N on O's site near the interface of amorphous SiO2 on amorphous InGaZnO4, 1.3 Å into the amorphous InGaZnO4 from interface 1 | HSE06 (remark: one site in one model; one charge is only metastable; the glass itself may hold the carrier; includes a wider rearrangement of the stack; an unsure charge correction; its depth differs with its charge; this method missed its lab check) | +2/+1 trap level above the valence band edge of amorphous InGaZnO4: 2.80 eV
interstitial O near the a-Al2O3/a-InGaZnO4 interface, 2.3 Å into the amorphous Al2O3 layer from interface #1, charge-+1 geometry bonded to 1 Al + 1 In + 1 O, charge--2 geometry bonded to 2 Al + 1 In | HISS (remark: one site in one model; includes a wider rearrangement of the stack; the defect moves or rebonds away from this site; not converged with the cell's size; its depth differs with its charge; the same calculation in HSE06 missed its lab check) | 0/-2 trap level above the valence band edge of amorphous InGaZnO4: 2.03 eV